DFT results

Calculations on Ir₂Zr₂Ca (#139) (+3% biaxial strain in the (001) plane) with PBEsol (remark: without LO-TO splitting) yield a highest-frequency Γ mode without LO–TO splitting of 230 cm⁻¹.
Calculations on ZnSiAs₂ (zinc silicon arsenide) (#160) with PBEsol (remark: without LO-TO splitting) yield a highest-frequency Γ mode without LO–TO splitting of 426 cm⁻¹.